Simulation summary

Within HSE06@PBE, ordered W₀.₂₅Mo₀.₇₅Se₀.₅Te₁.₅ (Pm, monoclinic) (-0.5% (001) biaxial strain) is found to have a calculated band gap of 1.16 eV.
In the lab, PbTe (Fm-3m) shows a band gap of 0.32 eV (298 K). rock-salt PbTe was studied in HSE03, where its calculated band gap equals 0.95 eV.
TiSn2Se6 (R-3) was studied in DFT (LDA), where its calculated band gap equals 0.00 eV.
In the lab, Si (Fd-3m) shows a band gap of 1.11 eV (diamond, 298 K). Within DFT-PBE, Si is found to have a calculated band gap of 0.61 eV.
Ti₂NbN₃ (titanium niobium nitride) (C2/m, monoclinic) (applied [010]–[100] shear of +2.4%) was studied in DFT (LDA), where its calculated band gap equals 0.00 eV.
elpasolite YNaCs₂Br₆ (Fm-3m, cubic) was studied in DFT-PBEsol, where its calculated band gap equals 4.17 eV.
Within DFT-r2SCAN, SbScO3 (P4mm) is found to have a calculated band gap of 0.84 eV.
MgSnO₂ (magnesium tin oxide) (Ama2, orthorhombic) was studied in HSE06@PBE, where its calculated band gap equals 1.65 eV.
Within DFT (LDA), AlBNAs (P-6m2) is found to have a calculated band gap of 0.56 eV.
Within DFT-PBEsol, K2CaSiO4 (I-42m) is found to have a calculated band gap of 3.36 eV.
Ti₃TaSi₃Ge (Pmm2, orthorhombic) (+2.4% biaxial (001) strain at constant perpendicular cell length) was studied in AM05, where its calculated band gap equals 0.00 eV.
When SnTe (NaCl type, Fm-3m) at ambient pressure is measured, the band gap is 0.18 eV (300 K). Within DFT-r2SCAN, rock-salt SnTe (external pressure of 0.5 GPa) (remark: doubtful: the gap is so narrow that the bands may be crossed or inverted) is found to have a calculated band gap of 0.07 eV.
Tl₂SnCl₆ (thallium tin chloride) (Fm-3m, cubic) (+1.6% (110) biaxial strain) was studied in DFT-r2SCAN, where its calculated band gap equals 2.94 eV.
As measured, unstrained HfO2 (phase not stated) has a band gap of 5.6 eV. HfO₂ (hafnium oxide) (P4₂/nmc, tetragonal) (ε_[001] = -1.2%, uniaxial) was studied in DFT (LDA), where its calculated band gap equals 4.37 eV.
Ta3VO10 (Pm) was studied in DFT-HSE06, where its calculated band gap equals 1.90 eV.
intermetallic Co₂Ir (I4/mmm, tetragonal) was studied in DFT (LDA) (remark: not the ground state), where its calculated band gap equals 0.00 eV.
HfGeSi4O12 (C2) was studied in DFT-HSE06, where its calculated band gap equals 6.52 eV.
Cr₃SiO₈ (Pmmm, orthorhombic) (ε_[001] = +2.4%, uniaxial) was studied in DFT-PBEsol, where its calculated band gap equals 0.00 eV.
As measured, GaInO3 (C2/m) has a band gap of 3.3 eV (β-Ga2O3 type, approximate). monoclinic GaInO₃ was studied in DFT-PBE, where its calculated band gap equals 1.64 eV.
ordered Ga₀.₅Al₀.₅As₀.₈₇₅Sb₀.₁₂₅ (Pm, monoclinic) was studied in HSE06@PBE, where its calculated band gap equals 1.16 eV.
OsSbSe (P2₁/c, monoclinic) (+2.4% (001) biaxial strain) was studied in DFT-PBEsol, where its calculated band gap equals 0.98 eV.
LiLaTa2O7 (I-4m2) was studied in DFT-r2SCAN, where its calculated band gap equals 2.78 eV.
Within rSCAN, In₅AlN₆ (indium aluminum nitride) (R3, rhombohedral) is found to have a calculated band gap of 0.63 eV.
Within HSEsol, Na2Si2O5 (P4/mmm) (+1% biaxial strain in the (100) plane, other dimensions held) is found to have a calculated band gap of 2.68 eV.